Computed values

compound, symmetry, case, theory, remark, result
Sc₃Zr₃FeBi₂, P6̄2m, "neutral scandium-on-zirconium antisite defect (Sc_Zr), periodic cell with 27 atoms", r2SCAN meta-GGA, "doubtful: the cells may differ in a second way, such as a distortion that only some of them made, so their differences needn't come from the stated change", largest host-atom relaxation distance 0.302 Å
(100) Cu₂InAlSe₄ surface, I4̄2m, 5.7 Å thick film, GGA-PBEsol, -, specific surface energy 0.66 J/m²
Co3Al2B2, Cmmm, "(100) surface, 4.4 Å film", vdW-DF-C09, -, theoretical bandgap energy 0.00 eV
Au12CuIn3, P4/mmm, "Ga substituting for In (site 1 of 2), 1 in 6", GGA-PBEsol, -, density of states within about 0.4 eV of the Fermi energy 0.329 states/eV per atom